* gas-phase ligand-exchange TS for IrF₆ + Ga(CH₃)₃ → Ir(CH₃)F₅ + Ga(CH₃)₂F, quartet path, step 2 of 2: ωB97X-D3(BJ) Ga-F distance (bond that the reaction forms) 1.90 Å, Ga-F Mayer bond order (bond that the reaction forms) 0.54